First-principles data

When a sheet of SnSSe (two layers, parallel, S over S) is calculated with HSE03 (remark: doubtful), the electron affinity is 5.0 eV.
When a sheet of InSe (two layers, turned 180°, Se over a hollow) is calculated with DFT-PBEsol, the electron affinity is 4.5 eV.
We ran r²SCAN+D3(BJ) on a sheet of Sb2Se3 (two layers, turned 180°, Se over a deeper Se) and found that its electron affinity is 4.8 eV.
We ran DFT-PBE on a sheet of PtSSe (remark: doubtful) and found that its electron affinity is 4.8 eV.
We ran PBE+D3(BJ) on an ultrathin sheet of SnSe2 (parallel-stacked bilayer, Se on top of Se) and found that its electron affinity is 5.2 eV.
We ran PBE+D3(BJ) on an ultrathin sheet of SbBiSeTe2 (180°-twisted bilayer, Te-on-Te stacking) (remark: doubtful) and found that its electron affinity is 4.4 eV.
We ran HSE03 on an ultrathin sheet of ScSbSe2Te (2L, θ = 180°, Te atop Se) (remark: doubtful: the smearing may have much effect on the result) and found that its electron affinity is 3.9 eV.
When a sheet of PbI2 (two layers, turned 180°, I over a deeper I) is calculated with r²SCAN+D3(BJ), the electron affinity is 3.7 eV.
We ran DFT-r2SCAN on an ultrathin sheet of MnS2 (parallel bilayer, S-on-Mn stacking) and found that its electron affinity is 5.6 eV.
We ran r²SCAN+rVV10 on a sheet of InTe and found that its electron affinity is 3.8 eV.
We ran DFT (LDA) on a sheet of Bi2SeTe2 (two layers, parallel, Te over Bi) and found that its electron affinity is 4.8 eV.
When a sheet of WSe2 (two layers, turned 180°, Se over Se) is calculated with r²SCAN+rVV10, the electron affinity is 3.7 eV.
We ran r²SCAN+D3(BJ) on an ultrathin sheet of Sb2SeTe2 (2L, θ = 180°, Te atop Se) (remark: doubtful) and found that its electron affinity is 5.0 eV.
When an ultrathin sheet of NiSO is calculated with rev-vdW-DF2 (remark: doubtful), the electron affinity is 5.4 eV.
When an ultrathin sheet of MoSSe (bilayer, parallel stacking, S above a hollow site) is calculated with PBE+D3(BJ) (remark: doubtful), the electron affinity is 3.6 eV.
We ran PBE+D3(BJ) on an ultrathin sheet of MgCl2 (parallel bilayer, Cl-on-Mg stacking) and found that its electron affinity is 2.3 eV.